According to LAK on r2SCAN geometries, a Ga atom (neighbours O at 1.76, 1.77 and 1.80 Å; nearest metal Ga at 3.07 Å; 2.54 Å from the defect) at an O vacancy (charge +2; the missing O was bonded to 1 In, 1 Ga and 1 Zn; nearest metals Zn at 1.9 Å, In at 2.2 Å, Ga at 2.5 Å, Ga at 3.2 Å and Ga at 3.3 Å) in a-InGaZnO4 (low density, 4.75 g/cc) (remark: such values missed their lab check; a learned potential made the glass) has a quadrupole coupling C_Q of ⁷¹Ga of 60.1 MHz and a field-gradient asymmetry η of 0.19.

At the transition-state theory on HSE06-D3(BJ)//r2SCAN+rVV10 level, the reaction F* + HfCl4 → Cl* + HfFCl3 on amorphous Al2O3 with a surface F density of 7.2 nm⁻² (supercell area 1.11 nm², p_gas = 10 Pa) (remark: r2SCAN+rVV10 missed its lab check on sticking probabilities; a higher saddle may lie on the way; a lower path may exist; includes a rearrangement of the surface; one patch of a glass that a learned potential made; other bonds change too; the saddle may be that of another motion; the slab has a lower form; with estimated vibrations) shows a Arrhenius activation energy of the reaction from the adsorbed state (250 °C) of 0.91 eV and a log10 of the rate constant of the reaction from the adsorbed state in s⁻¹ (250 °C) of 4.2.

At the LC-ωPBE-D3(BJ)/SMD//B3LYP-D4 level, the splitting of the Si–Br bond in Si(SiH3)3–Br (a cluster mimicking Si after halogen-based etching) on reaction with NH3 under aqueous conditions (3 additional explicit H₂O, etchant at 1 mol L⁻¹, associative reaction path) (remark: this method missed its lab check) shows a Gibbs energy barrier at 25 °C (largest rise from the reactants or any minimum reached first) of 43.6 kJ/mol and a log10 of the Eyring rate per bond in s⁻¹ (25 °C, 1 mol/L of etchant) of 5.2.

At the B2GP-PLYP-D3(BJ)//ωB97X-D3(BJ) level, the gas-phase ion-pair formation e⁻ + TaPhF4 → TaPhF3⁺ + F⁻ + e⁻ (remark: not checked against measurements) shows a thermochemical threshold energy at 0 K of 9.28 eV.